Simulation summary

crystal	space group	observed	theory	result
monoclinic CaO6OsPb2	P21/c	-	DFT-r2SCAN	density 8.85 g/cm³; energy above competing phases -13 meV/atom; cohesive energy 4.95 eV/atom; states at Fermi level 0.21 per eV per atom
TlZnCl3	Pnma	-	DFT-r2SCAN	density 4.52 g/cm³; cohesive energy 2.80 eV/atom
orthorhombic O2V	Pbca	O2V (monoclinic, P21/c): density 4.65 g/cm³ (X-ray density)	r²SCAN+U	density 4.47 g/cm³
orthorhombic NiP2Rb2	Ibam	-	DFT-r2SCAN	density 3.36 g/cm³; energy above competing phases 234 meV/atom; cohesive energy 2.92 eV/atom; states at Fermi level 0.70 per eV per atom